Simulation summary

Mo(110) (clean surface), reaction Mo(CO)6 → Mo(CO)5* + CO*, 1.12 nm² of surface per supercell by optB88-vdW//r²SCAN+rVV10 (remark: not checked against measurements) -> reaction energy from the separated reactants to the adsorbed products, with the surface annealed -5.03 eV
clean 2×1 Si(001) with all top-layer sites occupied by antimony, reaction Sn (adatom) + Sb (top layer) → Sn (top layer) + Sb (adatom) (an adatom's exchange into the top layer), slab model with a 2.36 nm² lateral cell by r²SCAN+rVV10 (remark: not checked against measurements; the path was followed in a higher electronic state) -> reaction energy, E(products) − E(reactants) 0.59 eV
elementary step NbBr5* + * → NbBr4* + Br* on NbSi2(10-12) with Si termination by optB88-vdW//rev-vdW-DF2 (remark: this method puts whole depositions too far uphill) -> reaction energy with each species adsorbed separately -0.92 eV
amorphous SiBCN with 8 at.% H (Si28B24N54C8H10 model), reaction Si-C + HBr → Si-Br + H-C of one molecule with one Si-C bond, one site picked for a low-lying TS, d(Si–C) = 1.93 Å, attacked Si bound to 3 N + 1 C, leaving C to 2 B + 2 Si, ∠Si–C–X = 95°, 112°, 129° by PBE0-D3(BJ) on r²SCAN+rVV10 geometries (remark: the same calculation in r2SCAN+rVV10 missed its lab check on reaction energies; the glass is a bond-switching model; this glass's gap and easiest reactions may be those of defects) -> E(product) − E(empty glass) − E(free molecule) -0.63 eV
reaction Ir(Me-amd)(CO)* → Ir(CO)* + Me-amd* on Ir(111), Me-amd: N,N'-dimethylacetamidinate by r²SCAN+rVV10//rev-vdW-DF2 (remark: this method puts whole depositions too far uphill) -> reaction energy with each species adsorbed separately 0.24 eV
H2O(a) + Cl(a) → HCl(a) + OH(a) on Mo3Si(110) (Si-terminated) by rev-vdW-DF2 (remark: not checked against measurements) -> reaction energy with each species adsorbed separately 0.59 eV
2×2 Al adatom structure of clean AlN(000-1), reaction In(CH3)3(g) → In(CH3)2* + CH3* (dissociative adsorption; In(CH3)2 goes to the N rest atom and CH3 to the Al adatom) at an adatom and the nearest rest atom (bare Al and bare N), slab model with a 1.00 nm² lateral cell by rev-vdW-DF2//r²SCAN+rVV10 (remark: not checked against measurements) -> reaction energy ΔE, separated reactants → product, at the most favorable site found -2.26 eV
fluorine-passivated Si(100)-2×1 surface with one fluorine atom on each dimer atom, etch step (*Si)2(*SiF)Si• + CF3I(g) → (*Si)2(*SiF)SiI + CF3(g) (the dangling bond taking I from CF3I), simulation box with 1.18 nm² in-plane area by HSE06-D3(BJ)//r²SCAN+rVV10 with a ωB97M-V cluster correction (remark: not checked against measurements) -> relative energy of the separated products (separated reactants = 0) -0.61 eV, E(adsorbed products) − E(separated reactants) -0.71 eV, desorption energy of the gas-phase product 0.09 eV
cyclo[CCHCH2CH(O)CHCH]* → cyclo[CCHCHCH(O)CHCH]* + H* on Ru(10-15) by r²SCAN+rVV10//rev-vdW-DF2 (remark: not checked against measurements) -> reaction energy with each species adsorbed separately -0.58 eV
bond cleavage in CH3C(CH3)NC* yielding CH3C(CH2)NC* and H* on the Ni/Si-terminated (111) facet of NiSi decorated with Si adatoms at 13.0 nm⁻², slab area 1.16 × 10⁻¹⁴ cm² per cell by r²SCAN+rVV10//rev-vdW-DF2 (remark: not checked against measurements; the surface itself rearranges) -> reaction energy with each species adsorbed separately -0.04 eV
Mo(NH3)F6* → Mo(NH2)(HF)F5* on the Mo/N-terminated β-Mo2N(001) surface by r²SCAN+rVV10//rev-vdW-DF2 (remark: this method puts whole depositions too far uphill; may include the slab's own magnetism) -> reaction energy with each species adsorbed separately 0.94 eV
reaction (EtCp)* → cyclo[C(CHCH3)CHCHCHCH]* + H* on Al-terminated RuAl(100) by optB88-vdW//rev-vdW-DF2 (remark: not checked against measurements) -> reaction energy with each species adsorbed separately -0.37 eV
amorphous HfO2 with 6.7 OH per nm², reaction O-H* + Hf(NMe2)4 → O-Hf(NMe2)3* + HNMe2 (Hf(NMe2)4 = tetrakis(dimethylamido)hafnium) at a full inhibitor layer of aniline (bound by aniline + OH* → C6H6N* + H2O; 4.2 per nm²), less one molecule per cell,, 1.19 nm² cell by optB88-vdW//r²SCAN+rVV10 (remark: not checked against measurements; a surface atom is drawn up, over an unknown barrier; one patch of a glass that a learned potential made) -> reaction energy to the adsorbed products, relative to the separated reactants -1.10 eV, overall energy change of reaction from isolated reactants to isolated products -0.46 eV
reaction cod* → cyclo[CCH2CH2CHCHCH2CH2CH]* + H* on Si-terminated IrSi(011) (axes b < a < c), cod: 1,5-cyclooctadiene by optB88-vdW//rev-vdW-DF2 (remark: not checked against measurements) -> reaction energy with each species adsorbed separately 0.53 eV
Cu(111) (clean surface), reaction SiH3(nBu) → C4H11Si* + H* (by C-H scission; SiH3(nBu) = butylsilane), 0.88 nm² of surface per supercell by RPBE//r²SCAN+rVV10 (remark: not checked against measurements) -> reaction energy from the separated reactants to the adsorbed products, with the surface annealed 1.73 eV
methylated amorphous SiO2 (a model of SiOCH), with 2.8 Si-CH3 and 1.4 OH per nm², reaction HCOOH → CH2O2(CH3)* (in which the surface's Si-C bond parts, with what it took from the surface in brackets), 1.45 nm² cell by ωB97M-V//r²SCAN+rVV10 (remark: not checked against measurements; one patch of a glass that a learned potential made; the slab may have a lower form) -> reaction energy to the adsorbed products, relative to the separated reactants -1.19 eV
the reaction AlH3(N(CH3)3)* → AlH2(N(CH3)3)* + H* on Co(0001) by optB88-vdW//rev-vdW-DF2 (remark: this method puts whole depositions too far uphill) -> reaction energy with each species adsorbed separately -0.11 eV
formation of Al(N(CH3)2)* and (Cp)* from Al(N(CH3)2)(Cp)* on NiAl(110) with a terminating layer of Al and Ni atoms by rev-vdW-DF2 (remark: this method puts whole depositions too far uphill) -> reaction energy with each species adsorbed separately 0.57 eV
reaction (Cp)* → CHCHCHCHCH* on N/Ti-terminated TiN(100) by r²SCAN+rVV10//rev-vdW-DF2 (remark: not checked against measurements) -> reaction energy with each species adsorbed separately 2.11 eV
otherwise clean Si(001)-(2×1) with a Ge top layer, reaction AsHC(CH3)3* → AsH* + H* + CH2C(CH3)2(g) (β-hydride elimination; the group's β H atom goes to a surface Ge atom that is three or more bonds from its site) at the two atoms of one dimer (Ge-AsHC(CH3)3 and Ge-H), slab model with a 2.36 nm² lateral cell by RPBE//r²SCAN+rVV10 (remark: not checked against measurements) -> energy change of reaction, final state = separated products 0.13 eV
AlH(CH3)2* + RhCl3* → AlH(CH3)2Cl* + RhCl2* step on the (110) surface of RhAl with mixed Al/Rh termination by rev-vdW-DF2 (remark: this method puts whole depositions too far uphill; a bond is so stretched that an adsorbate may be little more than its pieces) -> reaction energy with each species adsorbed separately -0.98 eV
W(110) (clean surface), reaction Mo(NMe2)4 → Mo(NMe2)3* + NMe2* (Mo(NMe2)4 = tetrakis(dimethylamido)molybdenum) at a full inhibitor layer of aniline (bound by aniline → C6H6N* + ½ H2; 2.0 per nm²), 1.48 nm² of surface per supercell by r²SCAN+rVV10 (remark: not checked against measurements; a product has no bond to the surface, and might desorb) -> reaction energy to the adsorbed products, relative to the separated reactants -0.02 eV
*MoO(OH) → *MoO + *OH on the Si-terminated (110) facet of Mo5Si3 by r²SCAN+rVV10//rev-vdW-DF2 (remark: this method puts whole depositions too far uphill) -> reaction energy with each species adsorbed separately 0.26 eV
reaction TiCpCl2* + AlH(CH3)2Cl* → TiHCpCl2* + Al(CH3)2Cl* on Al-terminated γ-TiAl(110) by rev-vdW-DF2 (remark: this method puts whole depositions too far uphill; a bond is so stretched that an adsorbate may be little more than its pieces) -> reaction energy with each species adsorbed separately -0.22 eV
the reaction Al(N(CH3)2)2* + TaF5* → Al(N(CH3)2)2F* + TaF4* on Al-terminated Al3Ta(110) by rev-vdW-DF2 (remark: this method puts whole depositions too far uphill) -> reaction energy with each species adsorbed separately -0.90 eV
monoclinic ZrO2(-111), hydroxylated (4.5 bridging OH per nm²), reaction [C2H5O]* + Hf(NMe2)4 → NMe2* + [C2H5O]Hf(NMe2)3 (Hf(NMe2)4 = tetrakis(dimethylamido)hafnium) at a full inhibitor layer of ethanol (bound by EtOH + OH* → C2H5O* + H2O; 4.5 per nm²), 1.33 nm² of surface per supercell by rev-vdW-DF2//r²SCAN+rVV10 (remark: not checked against measurements; other bonds change too) -> reaction energy to the adsorbed products, relative to the separated reactants 0.31 eV, overall energy change of reaction from isolated reactants to isolated products 0.50 eV
(0001) surface of wurtzite CoO bearing 5.7 bridging OH groups per square nanometre, representing cobalt native oxide, reaction O-H* + RuCp2 → O-Ru(C5H5)* + CpH (RuCp2 = bis(cyclopentadienyl)ruthenium), 1.40 nm² of surface per supercell by optB88-vdW//r²SCAN+rVV10 (remark: not checked against measurements; this method nearly closes the oxide's gap) -> reaction energy to the adsorbed products, relative to the separated reactants 0.06 eV, overall energy change of reaction from isolated reactants to isolated products 1.05 eV, reaction energy from the separated reactants to the separated products, with the surface annealed 0.92 eV, desorption energy of the gaseous by-product 0.99 eV
the reaction BCl* + H* → HCl* + B* on Rh(111) by rev-vdW-DF2 (remark: not checked against measurements) -> reaction energy with each species adsorbed separately 1.76 eV
the reaction SiICH2CHCH2* → CH2CHCH2* + SiI* on Si-terminated CoSi2(111) by optB88-vdW//rev-vdW-DF2 (remark: not checked against measurements) -> reaction energy with each species adsorbed separately 0.22 eV
a-Al2O3 (7.2 OH/nm²), reaction W(CO)6 → W(CO)5* + CO at a full inhibitor layer of aniline (bound by aniline + OH* → C6H6N* + H2O; 4.5 per nm²), less one molecule per cell,, 1.11 nm² of surface per supercell by HSE06-D3(BJ)//r²SCAN+rVV10 (remark: not checked against measurements; one patch of a glass that a learned potential made; the slab has a lower form) -> reaction energy to the adsorbed products, relative to the separated reactants 2.14 eV, overall energy change of reaction from isolated reactants to isolated products 2.25 eV
a-TiO2 (4.1 OH/nm²), reaction O-H* + Hf(NMe2)4 → O-Hf(NMe2)3* + HNMe2 (Hf(NMe2)4 = tetrakis(dimethylamido)hafnium) at a full inhibitor layer of aniline (bound by aniline + OH* → C6H6N* + H2O; 2.7 per nm²), 1.46 nm² of surface per supercell by HSE06-D3(BJ)//r²SCAN+rVV10 (remark: not checked against measurements; a surface atom is drawn up, over an unknown barrier; one patch of a glass that a learned potential made) -> reaction energy to the adsorbed products, relative to the separated reactants -2.20 eV, overall energy change of reaction from isolated reactants to isolated products -0.66 eV
the reaction CHOH* → COH* + H* on Si-terminated tetragonal MoSi2(112) by r²SCAN+rVV10//rev-vdW-DF2 (remark: not checked against measurements; the surface itself rearranges) -> reaction energy with each species adsorbed separately -0.03 eV